Simulation summary

- clean Co(0001) surface, surface Co atom (bonded to 9 Co, and to S of the adsorbate; 0.1 Å above the adsorbate-free surface's top heavy atom; one of 2 alike) beside reacted BuSH (split into C4H9S (on Co) and H (on Co)), areal coverage of 1.19 per square nanometer: RPBE ΔSCF on r²SCAN+rVV10 geometries (remark: its lab check passed, but had no case like this; other products may be lower; about the mean of a spin-split line) Co 2p3/2 BE shift from the substrate signal -0.17 eV
- adsorbate-free (111) surface of CoSi2 with Si/Co/Si as its top three atomic layers, surface Co atom (bonded to H and 7 Si; 0.5 Å below the adsorbate-free surface's top heavy atom) beside reacted SiH4 (split into SiH3 (on Co) and H (on Co and Si)), areal coverage of 0.91 per square nanometer: RPBE ΔSCF on r²SCAN+rVV10 geometries (remark: its lab check passed, but had no case like this; other products may be lower) Co 2p3/2 BE shift from the substrate signal -0.12 eV
- p(2×2)-O/Ir(111) (0.25 ML, fcc hollow), Co atom (bonded to 7 C, and to 2 Ir of the surface) of intact adsorbed CoCp(CO)2, areal coverage of 0.98 per square nanometer: r²SCAN ΔSCF on r²SCAN+rVV10 geometries (remark: not checked against measurements; partly dissociated, with a bond stretched by over 18%; at best metastable, as a reacted form is lower; a bond of the surface opens; less sure for a transition metal in a compound) core-level Co 2p3/2 binding-energy shift (relative to Co bonded to 7 C in gaseous CoCp(CO)2, after adding the adsorbate-free surface's work function) -2.03 eV, initial-state part of the Co 2p3/2 shift (relative to Co bonded to 7 C in gaseous CoCp(CO)2, after adding the adsorbate-free surface's work function) 1.20 eV, final-state (screening) part of the Co 2p3/2 shift (relative to Co bonded to 7 C in gaseous CoCp(CO)2, after adding the adsorbate-free surface's work function) -3.23 eV